Computed values

ωB97X-D3(BJ) gives gaseous HfClBr2 (name: dibromochlorohafnium) a Hirshfeld charge on the Hf atom of 0.51 e, a Hirshfeld charge on the Cl atom of -0.19 e, a Hirshfeld charge on each Br atom of -0.16 e, a Hirshfeld spin population on the Hf atom of 0.95, a Hirshfeld spin population on the Cl atom of 0.02 and a Hirshfeld spin population on each Br atom of 0.02. r2SCAN+rVV10 gives the reaction Si-N + NH3 → Si-NH2 + H-N of one molecule with one Si-N bond in amorphous hydrogenated silicon carbonitride (a-SiCN:H) containing 21 at.% hydrogen (Si46N32C26H28 model) (at one 1.73 Å bond picked as typical, with the attacked Si bonded to 1 H, 2 N and 1 C, and the leaving N to 3 Si at angles of 123° and 126° to the bond) (remark: barely checked against measurements; the glass is a bond-switching model; other bonds change too; this glass's gap and easiest reactions may be those of defects; probably about 0.2 eV too low, to judge by coupled cluster on molecules; includes the molecule's move from another atom, where it may react more easily; the attacked bond doesn't fully break) an activation barrier (from the molecule's lowest state beside the bond) of 1.01 eV. HSE06//r2SCAN+rVV10 predicts that hydroxylated MgO(111), with 13.1 bridging OH per nm², after replacing 13.1 OH per nm² by Cl (0.92 nm² cell) (remark: a rebuilt layer, which a real surface needn't reach) has a shift of the vacuum level from the unmodified surface (against the potential deep in the slab) of 3.91 eV. HSE06-D3(BJ) on r2SCAN+rVV10 geometries gives a 5-layer stack of WS2 in AbA BcB CbC BaB AbA stacking (sites lettered from the bottom, anions in capitals) (remark: not checked against measurements) an electrostatic potential step (vacuum above minus below) of -98.5 mV and an out-of-plane 2D polarization (positive upward) of -0.872 pC/m. HSE06-D3(BJ)//r2SCAN+rVV10 gives the reaction Hf(NMe2)4 → Hf(NMe2)3* + NMe2* (Hf(NMe2)4 = tetrakis(dimethylamido)hafnium) on pristine amorphous HfO2 (1.19 nm² cell) (remark: r2SCAN+rVV10 missed its lab check on barriers; one patch of a glass that a learned potential made; other bonds change too) a transition-state energy (relative to the separated reactants) of -3.65 eV. B2GP-PLYP-D3(BJ)//ωB97X-D3(BJ) gives the reaction W(CO)5(N2)(g) + e⁻ → W(CO)5(g) + N2⁺(g) + 2e⁻ (remark: not checked against measurements) a thermochemical threshold energy at 0 K of 16.69 eV. HSE06 ΔSCF on r2SCAN+rVV10 geometries predicts that a B atom (in BCl2; bonded to 2 Cl, and to O of the surface) of reacted BCl3 (split into BCl2 (on O) and Cl (on Si)) on amorphous SiO2 surface at a coverage of 4.1 F atoms per nm² (coverage 0.69 per nm²) (remark: not checked against measurements; one small patch, and a learned potential made the glass; the surface is metastable, as it has a lower form; other products may be lower) has a core-level B 1s binding-energy shift (relative to B bonded to 3 Cl in gaseous BCl3) of -0.35 eV. optB88-vdW on rev-vdW-DF2 geometries predicts that an ordered monolayer of the sulfonic acid C4H10O3S (R-SO3H → RSO3* + H*, R = butyl, H* on a surface anion) on anatase-type TiO2 with a clean exposed (101) plane (5.17 molecules per nm², 2 per cell) (remark: not checked against measurements) has a reaction energy per molecule (from the uncoated surface and the gas, negative if favourable) of -1.97 eV. RPBE on rescaled r2SCAN geometries predicts that a suspended 0.55 nm diameter [100]-oriented nanowire of Al (Fm-3m) (6 atoms per repeat) (remark: partly reconstructed from the ideal cut) has a density of states at the Fermi level of 0.364 states/(eV atom). HSE06+rVV10 on r2SCAN+rVV10 geometries gives one Sr atom on free-standing monolayer 1T-SnS2 with two S vacancies, one in each face and as close as they can be (remark: not checked against measurements; may not be converged) a barrier to pass through the sheet from its deepest site of 2.70 eV. a collision-limit estimate on CCSD(T)//PBE0-D3(BJ) gives the gas-phase reaction Ta(OH)2 → Ta(OH) + OH (remark: not checked against measurements; a ground state's spin is unsure; spin-orbit coupling is treated only roughly; a large T1 diagnostic; the program warned about an electronic state) a log10 of an upper bound on the high-pressure rate constant in s⁻¹ (200 °C) of -45.1, a log10 of an upper bound on the high-pressure rate constant in s⁻¹ (300 °C) of -34.2 and a log10 of an upper bound on the high-pressure rate constant in s⁻¹ (400 °C) of -26.6. RPBE on r2SCAN+rVV10 geometries gives a slab of Pca2_1 HfO2(111) in contact on both sides with the V face of short-circuited VN(111) electrodes (6 cation planes thick, rock-salt VN strained to fit the film, abrupt single-domain model, polarization counted from cubic fluorite) (remark: the same calculation in r2SCAN+rVV10 missed its lab check; the electrode is strained by up to 7.3%; an electrode reconstructed; includes any change in the interface's bonding) a change in the electron barrier on polarization switching (pointing away from the electrode minus toward it) of -0.15 eV. LAK on r2SCAN geometries gives a Zn atom (neighbours O at 1.88, 1.89 and 1.95 Å; H at 1.82 Å; nearest metal Ga at 3.09 Å; 1.82 Å from the defect) at interstitial H (charge 0; as H on metal; nearest metals Zn at 1.7 Å, Zn at 1.8 Å, Ga at 3.1 Å, Zn at 3.4 Å and Ga at 3.6 Å) in amorphous InGaZnO4 of low density (5.53 g/cm³) (remark: a learned potential made the glass; the structure isn't a minimum in HSE06; the isotropic part lacks core polarization; this form is never the stable one in HSE06) an isotropic ⁶⁷Zn hyperfine coupling of -44.5 MHz, a principal ⁶⁷Zn hyperfine value (smallest in size) of -33.3 MHz, a principal ⁶⁷Zn hyperfine value (middle in size) of -45.4 MHz and a principal ⁶⁷Zn hyperfine value (largest in size) of -54.8 MHz. a collision-limit estimate on PBE0-D3(BJ) gives the gas-phase reaction ZnMe(acac) → Zn(acac) + Me (acac: acetylacetonato) (remark: not checked against measurements) a log10 of an upper bound on the high-pressure rate constant in s⁻¹ (200 °C) of -15.6, a log10 of an upper bound on the high-pressure rate constant in s⁻¹ (300 °C) of -9.7 and a log10 of an upper bound on the high-pressure rate constant in s⁻¹ (400 °C) of -5.6. transition-state theory on rev-vdW-DF2//r2SCAN+rVV10 (no better than guessing on published processes) predicts that the initial uptake of HfCl4 after the inhibitor acetic acid (100 Pa; a full layer wherever it stays) on bare W(110) versus amorphous Si3N4 with 4.3 NH2 and 4.3 NH per nm² (precursor at 10 Pa) (remark: this method missed its lab check on sticking probabilities; first steps on ideal surfaces, not a film's selectivity; one patch of a glass that a learned potential made; the limits are for a further step that takes 1 s or no time; the slab has a lower form; this approach missed its lab check on selectivity; uptake on Si3N4 may be too high; uptake on W(110) is rough) has a lower limit of log10 of the uptake rate on W(110) over that on Si3N4 (150 °C) of -25.5, a lower limit of log10 of the uptake rate on W(110) over that on Si3N4 (250 °C) of -24.0, a lower limit of log10 of the uptake rate on W(110) over that on Si3N4 (350 °C) of -13.7, a upper limit of log10 of the uptake rate on W(110) over that on Si3N4 (150 °C) of -18.1, a upper limit of log10 of the uptake rate on W(110) over that on Si3N4 (250 °C) of -5.4 and a upper limit of log10 of the uptake rate on W(110) over that on Si3N4 (350 °C) of -4.6. r2SCAN gives Pt (Fm-3m) (in shear on (001) along [110], other stresses relaxed) (remark: a lower, probably false magnetic state was set aside; past the first instability in r2SCAN) a strain energy (at 17.5% shear strain) of 48.5 meV/atom. rev-vdW-DF2 on r2SCAN+rVV10 geometries gives free-standing monolayer 1H-MoS2 with one Re_Mo substitutional defect and one adsorbed Ru atom (remark: not checked against measurements) a barrier to pass through the sheet from where it lands of 3.02 eV. rev-vdW-DF2//r2SCAN+rVV10 predicts that the reaction N(surface) + 3/2 F2(g) → 3 F(surface) + 1/2 N2(g) on AlN(10-10), with one F on each top Al and one H on each top N, after replacing 6.5 N per nm² by 3 F each (0.93 nm² cell) (remark: not checked against measurements; a rebuilt layer, which a real surface needn't reach) has a mean reaction energy (from zero up to this coverage) of -10.32 eV. r2SCAN + spin-orbit coupling predicts that Li2CdSn (Fm-3m) (r2SCAN structure) (remark: the lattice has imaginary phonons at 295 K in one or more functionals) has a ballistic conductance per area (across the (001) plane) of 0.507 ×10¹⁵ S/m², a ballistic conductance per area (across the (110) plane) of 0.569 ×10¹⁵ S/m² and a ballistic conductance per area (across the (111) plane) of 0.584 ×10¹⁵ S/m². r2SCAN+rVV10 predicts that wurtzite AlN with Ca on 8.33% of the cation sites and Ti on 8.33% of the cation sites ((0001) film at +1% biaxial strain, one quasi-random Al40Ca4Ti4N48 cell) (remark: not checked against measurements) has a lattice constant a of 3.212 Å and a lattice constant c of 4.979 Å. r2SCAN+rVV10 gives GaN:Zn,Ti (4.17 and 4.17 cat%, respectively), layered hexagonal structure with the layers fixed flat (stress-free, one quasi-random Ga44Zn2Ti2N48 cell) a volume per cation site of 22.25 Å³ and a c/a ratio of 1.417. r2SCAN+rVV10//PBE0-D3(BJ) gives the gas-phase reaction IrCl(CO)3 → Ir(CO)3 + Cl (remark: not checked against measurements) a reaction enthalpy at 298 K of 380.1 kJ/mol. ωB97X-D3(BJ) gives the gas-phase reaction MoOCl4 + cyclo[CH2SiH2CH2SiH2] → MoO(CH2SiH2CH2SiH2Cl)Cl3 (second reactant: a molecular model of a carbosilane ring of two Si; surface modeled: a low-k organosilicate) a Mo-Cl distance (broken bond, in the product) of 5.78 Å, a Mo-Cl Mayer bond order (broken bond, in the product) of 0.00, a Mo-C distance (new bond in the product) of 2.14 Å, a Mo-C Mayer bond order (new bond in the product) of 0.97, a Si-Cl distance (new bond in the product) of 2.06 Å and a Si-Cl Mayer bond order (new bond in the product) of 1.10. a mean-field microkinetic model on RPBE//rev-vdW-DF2 (worse than guessing on published processes) predicts that thermal ALD of CoAl on Al/Co-terminated CoAl(110) from Co(acac)3, then AlH3(N(CH3)3) (doses: 10 Pa for 2 s then 100 Pa for 10 s, with 5 s purges, acac: acetylacetonate) (remark: this model missed its lab check; the model has no sink for the precursor's carbon, so any that stays limits growth; the cycles deposit an excess of the co-reactant's metal; the co-reactant alone keeps depositing its own metal) has a net Al growth per cycle (100 °C) of 73 atoms/nm², a net Co growth per cycle (100 °C) of 0.00 atoms/nm², a net Al growth per cycle (200 °C) of 31000 atoms/nm², a net Co growth per cycle (200 °C) of 0.00 atoms/nm², a net Al growth per cycle (300 °C) of 2.1e+06 atoms/nm² and a net Co growth per cycle (300 °C) of 0.00 atoms/nm². r2SCAN gives wurtzite Al0.67Sc0.33N with B on 8.33% of the cation sites ((0001) film at -2% biaxial strain, one quasi-random Al28Sc16B4N48 cell, single domain) (remark: the same calculation in r2SCAN+rVV10 missed its lab check) a piezoelectric constant d33,f of a clamped film (along its normal) of 6.88 pm/V. harmonic transition-state theory on RPBE//rev-vdW-DF2 gives the elementary step cyclo[C(CH2CH3)(O)CHCHCHCH]* → cyclo[C(CH2CH3)(O)CHCCHCH]* + H* on the Ir(211) surface a log10 of the forward rate constant in s⁻¹ (200 °C) of 3.3, a log10 of the forward rate constant in s⁻¹ (300 °C) of 5.0, a log10 of the forward rate constant in s⁻¹ (400 °C) of 6.2 and a log10 of the backward rate constant in s⁻¹ (300 °C, per site at unit coverages) of 8.0. r2SCAN predicts that interstitial hydrogen near the GeO2/Ge(001) heterointerface (2.4 Å into the amorphous GeO2 from interface 1, bonded to 1 O at charge +1, bonded to 1 O at charge -1) (remark: one site in one model; shallow levels aren't counted; the H stays a proton, with its electrons on the stack's own atoms) has a stable charge across the gap of Ge of -1 e. RPBE//rev-vdW-DF2 predicts that the elementary step CH3* → CH2* + H* on the Si-terminated (210) surface of HfSi (cell with b < c < a) (remark: not checked against measurements) has a reaction energy (each species adsorbed separately) of -0.04 eV. detailed balance with unit sticking on r2SCAN+rVV10//rev-vdW-DF2 predicts that the HCl adsorbate on the mixed molybdenum/nitrogen termination of beta-Mo2N(001) (remark: the same calculation in rev-vdW-DF2 missed its lab check on binding energies; some starts fell apart, so it may be short-lived) has a log10 of the desorption rate constant in s⁻¹ (200 °C) of 8.9, a log10 of the desorption rate constant in s⁻¹ (300 °C) of 9.7 and a log10 of the desorption rate constant in s⁻¹ (400 °C) of 10.3. rev-vdW-DF2 gives the band of the Ge-H stretch of GeH bonded to three Ge (5 modes per cell) at the reacting site before the step Ge-H* + Hf(NEtMe)4 → Ge-Hf(NEtMe)3* + HNEtMe on H/Ge(100)-(2×1) at 1 ML coverage (one H on each dimerized Ge) (1.3 nm² cell) (remark: not checked against measurements) an infrared intensity (per cell, field normal to the surface) of 130 km/mol. r2SCAN predicts that substitutional Sb on the Si sublattice at the Σ5 (210)/[001] STGB in fluorite NiSi2 (one solute atom per 1.30 nm²) (remark: not checked against measurements) has a segregation energy from a substitutional site in bulk NiSi2 (negative if bound) (most stable site) of -1.49 eV. r2SCAN+rVV10 predicts that the band of the symmetric Hf-Cl stretch of Cl bonded to Hf (one mode per cell) at the reacting site after the step O-H* + HfCl4 → O-HfCl3* + HCl on hydroxylated bixbyite-type In2O3(111) (3.4 bridging OH nm⁻²) (1.8 nm² cell) (remark: the product may have lower forms) has a mean length of the stretching bonds of 2.401 Å and a Cartesian force constant between the bond's two atoms (along the bond) of 10.0 eV/Å².